DFT results

Within PBEsol ΔSCF on r2SCAN+rVV10 geometries, an O atom (bonded to H and C) of intact adsorbed acetic acid on pristine InP(110) (coverage = 0.68/nm2) (remark: not checked against measurements; less sure, as electrons probably drifted into a level that the hole pulls down) is found to have an O 1s core-electron binding energy shift (ΔCEBE) relative to the O with bonded neighbours H and C in AcOH vapour of -1.45 eV.

Within LAK ΔSCF on r2SCAN geometries, an O atom (neighbours Ga at 1.88 Å (which has 5 O), Zn at 1.93 Å (5 O), In at 2.13 Å (6 O)) in amorphous InGaZnO4 (defect-free, quenched sample 7) (remark: not checked against measurements; a learned potential made the glass) is found to have an O 1s core-level binding energy shift relative to the O average in the defect-free film of -0.94 eV.

An O atom (neighbours Zn at 1.96 Å (which has 4 O), In at 2.05 Å (5 O), Zn at 2.09 Å (5 O), Zn at 2.27 Å (4 O); 2.55 Å from the defect) at interstitial H (charge -1; as H on metal; nearest metals Zn at 1.6 Å, Zn at 1.7 Å, Ga at 2.3 Å, Zn at 2.8 Å and In at 3.1 Å) in amorphous In-Ga-Zn oxide (In:Ga:Zn = 1:3:6) was studied in r2SCAN ΔSCF (remark: not checked against measurements; a learned potential made the glass; usually not the lowest form at this charge; without the cell's charged background, about 0.2 eV higher per unit of positive charge), where its O 1s core-level binding energy shift relative to the O average in the defect-free film equals -0.32 eV.

Mo on Zn's site in wurtzite ZnO [P63mc] (charge +4, atom: O with 1 Mo at 1.81 Å and 2 Zn at 2.17 Å, 1.8 Å from the defect) was studied in HSE06 ΔSCF on r2SCAN geometries (remark: such values missed their lab check), where its O 1s core-level shift relative to the perfect crystal equals 3.19 eV.

An O atom (neighbours Zn at 1.91 Å (which has 4 O), Zn at 1.91 Å (4 O), Zn at 1.96 Å (4 O), Zn at 2.30 Å (5 O); 2.58 Å from the defect) at an O vacancy (charge +2; the missing O was bonded to 1 In and 2 Zn; nearest metals Zn at 2.2 Å, Zn at 2.3 Å, In at 2.4 Å, Zn at 3.1 Å and In at 3.1 Å) in amorphous mixed oxide of indium, gallium and zinc in the atomic proportions 2:1:3 was studied in LAK ΔSCF on r2SCAN geometries (remark: not checked against measurements; a learned potential made the glass; without the cell's charged background, about 0.2 eV higher per unit of positive charge), where its O 1s core-level binding energy shift relative to the O average in the defect-free film equals -0.30 eV.

Within PBEsol ΔSCF on HSE06 geometries, an O atom (bonded to 3 Al at 1.75 to 1.85 Å; 1.1 Å into the amorphous Al2O3 from the interface) in a stack of amorphous Al2O3 on (-201) β-Ga2O3 (remark: atoms' shifts narrowly missed their lab check; one small model of the interface; the glass has partly ordered; includes this model's interface dipole) is found to have an O 1s XPS chemical shift from the mean line in the interior of the β-Ga2O3 layer of 0.78 eV, an initial-state part of the O 1s shift (relative to the mean line inside the β-Ga2O3) of -0.25 eV and a final-state (screening) part of the O 1s shift (relative to the mean line inside the β-Ga2O3) of 1.03 eV.

Within PBEsol ΔSCF on HSE06 geometries, an O atom (bonded to 1 H at 0.98 Å, 1 Ga at 1.99 Å, 1 Zn at 2.17 Å and 1 In at 2.44 Å; bonded to the added H; 4.0 Å into the amorphous InGa3Zn2O8 from the interface) at Hf on Ga's site with added H (charge +2; 2.5 Å into the amorphous InGa3Zn2O8 from the interface) in a stack of amorphous Al2O3 on amorphous InGa3Zn2O8 (remark: atoms' shifts narrowly missed their lab check; one small model of the interface; includes a wider rearrangement of the stack) is found to have a ΔEB(O 1s) relative to the same atom in the defect-free system of 2.02 eV, an O 1s core-level shift in the initial-state approximation, with respect to the same atom in the absence of the defect of 1.45 eV and a core-hole screening contribution to the O 1s shift with respect to the same atom in the absence of the defect of 0.57 eV.

The O atom (of those within 4 Å) whose 1s level changes most at an O vacancy (charge +2) in amorphous In-Ga-Zn oxide (In:Ga:Zn = 10:1:1) was studied in r2SCAN ΔSCF (remark: not checked against measurements; a learned potential made the glass; without the cell's charged background, about 0.2 eV higher per unit of positive charge; some sites aren't minima in HSE06; some sites include a lasting rearrangement of the glass), where its site-averaged O 1s CLS (16 sites, site BE minus mean O BE in the defect-free film) equals 0.42 eV, its XPS binding-energy shift of O 1s from the oxygen average in the defect-free film (lowest value among 16 sites) equals -0.28 eV, its O 1s BE shift vs. the defect-free film's O mean (highest of 16 sites) equals 1.12 eV, its mean core-level binding-energy shift ΔEB of O 1s (3 sites bonded to 3 In and 1 Zn, zero at the O average of the defect-free film) equals 0.43 eV and its ΔEB(O 1s) relative to the O average in the defect-free film (mean of the 6 sites coordinated to 4 In) equals 0.29 eV.

An O atom (bonded to 2 Si at 1.70 to 1.74 Å and 1 Hf at 2.27 Å; 3.7 Å from the defect's centre; 0.1 Å into the amorphous HfO2 from the interface) at an O vacancy (charge +2; 3.1 Å into the amorphous SiO2 from the interface) in a stack of amorphous HfO2 on amorphous SiO2 was studied in PBEsol ΔSCF on HSE06 geometries (remark: atoms' shifts narrowly missed their lab check; one small model of the interface; includes a wider rearrangement of the stack), where its ΔEB(O 1s) relative to the same atom in the defect-free system equals 1.58 eV, its O 1s core-level shift in the initial-state approximation, with respect to the same atom in the absence of the defect equals 1.24 eV and its core-hole screening contribution to the O 1s shift with respect to the same atom in the absence of the defect equals 0.34 eV.

Within r2SCAN ΔSCF on HSE06 geometries, an O atom (bonded to 3 Al at 1.82 to 1.89 Å; 1.9 Å into the amorphous Al2O3 from the interface) in a stack of amorphous Al2O3 on ZnO(11-20) (remark: atoms' shifts narrowly missed their lab check; one small model of the interface; includes this model's interface dipole) is found to have an O 1s BE shift (reference: mean peak position inside the ZnO) of 0.50 eV.

An O atom (bonded to 2 Si at 1.61 Å with an angle of 144°; 5.7 Å into the amorphous SiO2 from the interface) in a stack of SiO2 on Si0.5Ge0.5(001) strained to Si was studied in r2SCAN ΔSCF on HSE06 geometries (remark: atoms' shifts narrowly missed their lab check; one small model of the interface; the alloy is an ordered stand-in), where its EB − ⟨EB⟩ for O 1s (average taken inside the amorphous SiO2) equals 0.00 eV.

Within PBEsol ΔSCF on r2SCAN geometries, the C_O defect in beta-Ga2O3 (charge -2, on the O site with 4 Ga at 1.87 to 2.07 Å, atom: O with 4 Ga at 1.81 to 2.32 Å, 2.8 Å from the defect) (remark: such values missed their lab check) is found to have an oxygen 1s core-electron binding energy minus its value at the same site in the defect-free lattice of -1.38 eV and an O 1s core-level shift with respect to the site-averaged pristine bulk value of -1.27 eV.